We ran r2SCAN+rVV10 on SnGeO2 (Pc) (-0.5% biaxial strain in the (010) plane) and found that its photon energy at which the absorption coefficient reaches 10 μm⁻¹ is 3.183 eV, its reflectance at 589 nm is 21.11 %, its refractive index at a wavelength of 589 nm is 2.700, its optical extinction coefficient at a wavelength of 589 nm is 0.000, its refractive index at a wavelength of 193 nm is 1.669 and its optical extinction coefficient at a wavelength of 193 nm is 1.296.
When CoSi (B20, P213) is measured, the Debye temperature is 625 K (from elastic constants). We ran DFT (r2SCAN) on CoSi (C2/m) and found that its θD from the mean sound velocity is 636.2 K.